First-principles data

Q: What does r2SCAN-L give for orthorhombic iron orthovanadate (No. 22)?
A: The calculated band gap is 0.00 eV.
Measurements on FeVO4 (phase I, P-1) find a band gap of 2.1 eV.

Q: What does MS-B86bl give for monoclinic K₂MgGeSeS₃ (No. 8)?
A: The formation energy is -1.03 eV/atom.

Task: estimate the r2SCAN result for CrCu3Te4 (P-43m).
Answer: formation energy -0.15 eV/atom

Q: What does LDA give for cubic VPt (No. 221)?
A: The net magnetic moment is 0.77 μB/atom.